Calculated properties

We ran HSE06 hybrid DFT on CaSnCl4 (C2/m, monoclinic) and found that its ΔE_f is -1.77 eV per atom.

We ran HSE06 hybrid DFT on NaLa6OsI12 (R-3, rhombohedral) and found that its ΔE_f is -1.56 eV per atom.

When MgB4 (Pnma) is calculated with HSE06 hybrid DFT, the ΔE_f is -0.15 eV per atom. Measurements on it find a formation enthalpy of -25.1 kcal/mol, or -0.218 eV/atom (298 K, high-temperature equilibrium).

We ran r2SCAN meta-GGA on Tb6Ni2Hg (Immm, orthorhombic) and found that its ΔE_f is -0.36 eV per atom.

We ran r2SCAN meta-GGA on LaRh2Ge2 (I4/mmm, tetragonal) and found that its ΔE_f is -0.97 eV per atom.

When Cu2ZrTe3 (C2/m, monoclinic) is calculated with rev-vdW-DF2, the ΔE_f is -0.50 eV per atom.

We ran r2SCAN meta-GGA on RbPd2Tl9 (P6/mmm) and found that its ΔE_f is -0.13 eV per atom.

We ran r2SCAN meta-GGA on TmPdAl (Pnma, orthorhombic) and found that its ΔE_f is -0.95 eV per atom.

When La3GaO (Pm-3m, cubic) is calculated with r2SCAN+rVV10, the ΔE_f is -1.55 eV per atom.

We ran r2SCANh on W2As2O9 (Cmce, orthorhombic) and found that its ΔE_f is -1.85 eV per atom.

When Hf3Ni3Sb4 (I-43d, cubic) is calculated with optB88-vdW, the ΔE_f is -0.53 eV per atom.

When CdMn2O4 (I4_1/amd, tetragonal) is calculated with r2SCAN meta-GGA, the ΔE_f is -1.87 eV per atom.

When Li8TaO6 (P-1, triclinic) is calculated with r2SCAN meta-GGA, the ΔE_f is -2.19 eV per atom.

When CuGaSeS (I212121) is calculated with r2SCAN meta-GGA, the ΔE_f is -0.64 eV per atom.

We ran r2SCAN meta-GGA on Na2ZrS3 (C2/m) and found that its ΔE_f is -1.72 eV per atom.

When Pb7SnTe8 (Fm-3m, cubic) is calculated with r2SCAN+rVV10, the ΔE_f is -0.46 eV per atom.